{"formula": "Cu2ReCl6", "sg": "R-3", "xc": "r²SCAN+rVV10 shifted to the HSE06 gap", "long-wavelength index of refraction": 2.30, "ion-clamped dielectric constant": 5.27, "optical constant n at 589 nm": 2.75, "long-wavelength Δn": 0.285, "Δn at 589 nm": 0.596, "lowest photon energy with direct absorption coefficient α_dir ≥ 1 μm⁻¹ [eV]": 2.30}
{"formula": "tetragonal RbCuMnTe2", "sg": "I-4m2", "xc": "r²SCAN+rVV10", "net spin moment [μB per atom]": 0.00}
{"formula": "CaLa2Se3", "sg": "Immm", "xc": "r²SCAN+rVV10", "average volume per atom [Å³ per atom]": 27.3}
{"formula": "tetragonal Ca2Ir5InSi2", "sg": "P4/mbm", "xc": "r²SCAN", "N_3d(EF) of Ca in states/(eV·Ca atom)": 0.13, "N_5d(EF) of Ir in states/(eV·Ir atom)": 0.34, "N_5s(EF) of In in states/(eV·In atom)": 0.035, "N_5p(EF) of In in states/(eV·In atom)": 0.22, "N_3p(EF) of Si in states/(eV·Si atom)": 0.12}